Simulation summary

r²SCAN gives a (0 1 0)-oriented surface of In$_5$P$_2$Sb$_3$ (Immm) (film thickness 8.7 Å) a density of states within about 0.2 eV of the Fermi level of 0.570 states/eV per atom. r²SCAN+D3(BJ) predicts that K substituting for Nb in Ca2Nb2O7 (Fd-3m) (1 in 8) (remark: doubtful: it includes the strain energy of another functional's geometry) has a substitution energy of 12.79 eV. HSE gives a neutral iridium-site vacancy (VIr) in Ir$_3$Ru$_3$W$_2$ (P-6m2) (24-atom host supercell, chemical potentials taken from the elemental phases) (remark: doubtful: it includes the strain energy of another functional's geometry) a formation energy of 4.32 eV. rVV10 predicts that a sheet of Ag2RhCl6 (R-3) (2 layers) has a cleavage energy of 0.34 J/m2. GGA-PBEsol gives a phosphorus atom occupying a carbon lattice site (PC) (site 2 of 2) in 4H-silicon carbide (substituted fraction x = 1/16) (remark: doubtful) a substitution energy of 2.64 eV. HSE12s predicts that a (1 0 0)-oriented surface of TiLaGe (P4/nmm) (film thickness 4.1 Å) has a work function of 2.60 eV. GGA-PBEsol gives a tungsten atom occupying a silicon lattice site (WSi) in orthorhombic beryllium silicon nitride (Pna2$_1$) (substituted fraction x = 1/16) a net spin moment of the cell of 2 μB. GGA-PBEsol gives a (1 0 1)-oriented surface of NiTa$_4$P (P4/mcc) (film thickness 5.7 Å) a work function of 4.20 eV. r²SCAN gives a rhenium atom occupying a molybdenum lattice site (Re$_{\mathrm{Mo}}$) in RuMoVTa (P4mm) (substituted fraction x = 1/8) a substitution energy of -0.50 eV. HSE predicts that a (0 0 1)-oriented surface of NiPt$_8$ (I4/mmm) (film thickness 7.7 Å) has a calculated band gap of 0.00 eV. GGA-PBEsol predicts that InPdPtLa (P6$_3$mc) has a volume of 21.3 Å³/atom. HSE predicts that Br substituting for Te (site 4 of 4) in a sheet of ZrTiSe2Te2 (1 in 12) (remark: doubtful: it includes the strain energy of another functional's geometry) has a substitution energy of -0.77 eV.